Computed values

Crystal	Symmetry	System	Method	Remark	Calculated band gap [eV]	experimental value
hafnium vanadium nitride (Hf₂VN₃)	P3̄m1	(101̄0) face, d_slab = 8.1 Å	HSE12+SOC	doubtful	0.0	-
Fe₂GaNi inverse Heusler alloy	-	(110) face, d_slab = 4.0 Å	HSE06 hybrid DFT	-	0.0	-
strontium palladium phosphide (SrPdP)	Amm2	-	HSE06 hybrid DFT	-	0.0	-
Mn-Fe-Ni compound MnFe₂Ni₃	Amm2	(110) face, d_slab = 4.9 Å	HSE06 hybrid DFT	-	0.0	-
AsCdPSi	I2₁2₁2₁	-	DD-RSH-CAM	-	1.8	-
Fe3CoNi6	P21/m	(010) surface, 4.0 Å film	r2SCAN+rVV10	-	0.0	-
B20 NiSi	P213	(001) surface, 8.9 Å film	HSE06 hybrid DFT	-	0.0	bulk NiSi (Pnma): band gap 0 eV (metallic, no gap)
Sc-Rh compound ScRh₃	Pm3̄m	(311) face, d_slab = 7.0 Å	r2SCAN+rVV10	-	0.0	-
O₈Si₃Ti	Immm	-	DD-RSH-CAM	-	5.2	-
tin germanide (Sn₃Ge₄)	C2/m	(100) face, 14.1 Å slab, dangling bonds saturated with H	DFT-LDA	-	0.0	-
AsBaHMg	P3m1	-	DFT-LDA	-	1.6	-
Sc2GeS	R-3m	-	HISS+SOC	-	0.0	-
barium oxide (BaO₃)	Aea2	(010) face, d_slab = 7.1 Å	r2SCAN meta-GGA	-	3.2	-
Bi4S3	C2/m	-	HSE06+D3(BJ)	-	0.0	-
GeO2	C2/m	(001) surface, 15.1 Å film	r2SCAN+rVV10	-	3.3	bulk GeO2 (rutile, P42/mnm): band gap 4.68 eV
IrNiCuAl	F-43m	(110) surface, 8.2 Å film	HISS	-	0.0	-